Simulation summary

[PBEsol] zirconium monophosphide (Fm-3m) (remark: not checked against measurements): (ħω_p)² = 43.4 eV²
[r2SCAN+SOC] rock-salt tin arsenide (Fm-3m) (remark: not checked against measurements): (ħω_p)² = 76.9 eV²
[PBEsol] Ge2Lu (Cmcm) (remark: not checked against measurements): ħ²ω_p² (Drude, E ∥ a) = 32.0 eV², (ħω_p,b)² = 20.4 eV², (ħω_p,c)² = 46.1 eV²
[r2SCAN+SOC] NiAs-type CuSn (P63/mmc) (remark: not checked against measurements): ħ²ω_p² (Drude, E ∥ a) = 71.7 eV², (ħω_p,c)² = 57.7 eV²
[RPBE] L12 Ag3Mg (remark: not checked against measurements): (ħω_p)² = 73.1 eV²
[r2SCAN] Cu2LiSi (Fm-3m) (remark: not checked against measurements): (ħω_p)² = 60.2 eV²
[r2SCAN+SOC] B1 niobium carbide (remark: not checked against measurements): (ħω_p)² = 58.7 eV²
[PBEsol] MgIn (P4/mmm) (remark: not checked against measurements): ħ²ω_p² (Drude, E ∥ a) = 97.9 eV², (ħω_p,c)² = 83.2 eV²
[RPBE] LaPt (Cmcm) (remark: not checked against measurements): ħ²ω_p² (Drude, E ∥ a) = 24.5 eV², (ħω_p,b)² = 18.0 eV², (ħω_p,c)² = 33.1 eV²
[r2SCAN] Rh3V (Pm-3m) (remark: not checked against measurements): (ħω_p)² = 31.9 eV²
[r2SCAN] cubic Laves phase Al2Ca (remark: not checked against measurements): (ħω_p)² = 36.2 eV²
[r2SCAN] CrB-type niobium monoboride (remark: not checked against measurements): ħ²ω_p² (Drude, E ∥ a) = 17.7 eV², (ħω_p,b)² = 26.7 eV², (ħω_p,c)² = 27.7 eV²
[PBEsol] ThCr2Si2-type Ir2Si2Y (remark: not checked against measurements): ħ²ω_p² (Drude, E ∥ a) = 14.8 eV², (ħω_p,c)² = 29.9 eV²
[r2SCAN+SOC] IrZr (Cmcm) (remark: not checked against measurements): ħ²ω_p² (Drude, E ∥ a) = 30.6 eV², (ħω_p,b)² = 4.79 eV², (ħω_p,c)² = 12.6 eV²
[PBEsol] InRuSc2 (P4/mmm) (remark: not checked against measurements): ħ²ω_p² (Drude, E ∥ a) = 14.1 eV², (ħω_p,c)² = 27.2 eV²
[r2SCAN] pentatitanium trisilicide (P63/mcm) (remark: not checked against measurements): ħ²ω_p² (Drude, E ∥ a) = 5.07 eV², (ħω_p,c)² = 9.47 eV²
[r2SCAN+SOC] Ge2LuNi2 (I4/mmm) (remark: not checked against measurements): ħ²ω_p² (Drude, E ∥ a) = 19.8 eV², (ħω_p,c)² = 34.2 eV²
[r2SCAN] Ga3Ni2 (P-3m1) (remark: not checked against measurements): ħ²ω_p² (Drude, E ∥ a) = 35.3 eV², (ħω_p,c)² = 21.2 eV²
[RPBE] CrB-type vanadium monoboride (Cmcm) (remark: not checked against measurements): ħ²ω_p² (Drude, E ∥ a) = 11.4 eV², (ħω_p,b)² = 18.6 eV², (ħω_p,c)² = 18.1 eV²
[RPBE] Cu3Au-type Ir3V (remark: not checked against measurements): (ħω_p)² = 28.5 eV²
[RPBE] AuCd-type MoPt (remark: not checked against measurements): ħ²ω_p² (Drude, E ∥ a) = 26.0 eV², (ħω_p,b)² = 35.2 eV², (ħω_p,c)² = 12.1 eV²
[PBEsol] C49 zirconium disilicide (remark: not checked against measurements): ħ²ω_p² (Drude, E ∥ a) = 14.8 eV², (ħω_p,b)² = 6.75 eV², (ħω_p,c)² = 17.4 eV²
[RPBE] Ca2GePd3 (R-3m) (remark: not checked against measurements): ħ²ω_p² (Drude, E ∥ a) = 11.1 eV², (ħω_p,c)² = 26.2 eV²
[PBEsol] GaLi2Pt (F-43m) (remark: not checked against measurements): (ħω_p)² = 55.2 eV²